DFT results

| compound | system | method | remark | result |
|---|---|---|---|---|
| a-SiC:H with 42 at.% H (modeled as Si40C44H60) | one Ne atom, diffusion bottleneck in a single cell, its center 1.37 Å from the closest atom of the guest-free glass, closest contact d(Ne–H) = 2.03 Å | transition-state theory on r2SCAN+rVV10 | not checked against measurements; the glass is a bond-switching model; uncertain by an order of magnitude or more; a real film may be far more permeable | decadic logarithm of the gas permeability coefficient in mol·m⁻¹·s⁻¹·Pa⁻¹ for that cell at infinite dilution and 25 °C -20.2; decadic logarithm of the gas permeability coefficient in mol·m⁻¹·s⁻¹·Pa⁻¹ for that cell at infinite dilution and 200 °C -17.8; decadic logarithm of the gas permeability coefficient in mol·m⁻¹·s⁻¹·Pa⁻¹ for that cell at infinite dilution and 400 °C -16.5 |
| Al3Sc | (112) surface, L12 structure, unreconstructed, vicinal to (111), second lowest-energy edge termination in PBEsol at midway chemical potentials, whose least coordinated atom is Al with 7 neighbours, with 0.33 fewer Sc atoms per period than the crystal and its terraces would have | PBEsol | not checked against measurements | surface energy per unit area (chemical potentials midway between the pure elements' limits) 1.68 J m-2 |
| shorted ZrO2 FeCAP (Pca21 phase, (001) orientation) with CoAl(110) on both sides | thickness 8 cation planes, CsCl-structured CoAl strained in plane to the ferroelectric, atomically sharp interfaces, monodomain, polarization with respect to the cubic fluorite phase | r2SCAN+rVV10 | this method missed its lab check; the electrode is strained by up to 6.5%; sensitive to spin; includes any change in the interface's bonding | ferroelectric modulation of the electron barrier height (polarisation away from minus towards the electrode) -0.78 eV; switching-induced shift of the electron injection barrier, extrapolated to a thick film (P away from minus toward the electrode) -0.63 eV; effective screening length λ -0.051 Å |
| H3O⁺-mediated Si–N hydrolysis in the SiN_x cluster model Si(NH2)2F-N(SiH3)2 in aqueous acid | extra explicit waters: 3, etchant: 1 M, mechanism: associative | r2SCAN-D4/SMD//B3LYP-D4 | this method missed its lab check | Gibbs free energy of TS4 (Si–O bond formation) relative to the separated reactants at 25 °C -42.8 kJ mol⁻¹; Gibbs free energy change from the separated reactants to the fourth intermediate (an adduct) at 25 °C -60.1 kJ mol⁻¹; G(TS5) − G(separated reactants) at 25 °C for the step with 3 H transfers -26.9 kJ mol⁻¹; ΔG(INT5, adduct) at 25 °C relative to separated reactants -64.1 kJ mol⁻¹; G_rel of the 6th TS (Si–N bond scission, T = 25 °C, zero at separated reactants) -52.1 kJ mol⁻¹; relative Gibbs energy of the post-reaction complex (25 °C, separated reactants as zero) -103.1 kJ mol⁻¹ |